DFT results

* Ti4AgIn3 [I4/mmm], neutral In-on-Ti antisite, 32-atom cell, from the pure elements: HSE (remark: doubtful: it includes the strain energy of another functional's geometry) formation energy 0.48 eV
* In2Al2N3As [Pm], neutral aluminum-site vacancy (V_Al) (site 3 of 4), 32-atom cell, from the pure elements: MS0 (remark: doubtful: it includes the strain energy of another functional's geometry) formation energy 5.64 eV
* MgSnIn4Se8 [R3m], neutral selenium-site vacancy (V_Se) (next to 3 In and 1 Sn), 28-atom cell, from the pure elements: rev-vdW-DF2 (remark: doubtful: it includes the strain energy of another functional's geometry) formation energy 0.47 eV
* HfAuCu4 [F-43m], neutral copper-site vacancy (V_Cu), 24-atom cell, from the pure elements: r²SCAN formation energy 0.97 eV